Formula & Symmetry & Theory & Electron effective mass [m0] \\
\hline
HfMoN$_2$O$_2$ & C2/m & r2SCAN & 0.79 \\